Computed values

An O atom (bonded to 3 In and 1 Ga; 3.16 Å from the defect) at interstitial H (charge -1; as a hydroxyl; nearest metals In at 2.5 Å, Zn at 2.6 Å, In at 2.8 Å, Zn at 2.8 Å and Zn at 2.8 Å) in low-density amorphous structure of InGaZnO4 at 4.75 grams per cubic centimetre was studied in r²SCAN (remark: not checked against measurements; a learned potential made the glass; metals trap two of the electrons, and in HSE06 such forms are almost never as stable as charge +1; includes a lasting rearrangement of the glass; without the cell's charged background, about 0.2 eV higher per unit of positive charge; with the core hole its sign may differ), where its initial-state O 1s binding-energy shift (relative to its element's mean in the defect-free film) equals 0.56 eV and its initial-state O 1s binding-energy shift (relative to the same atom without the defect) equals 0.57 eV.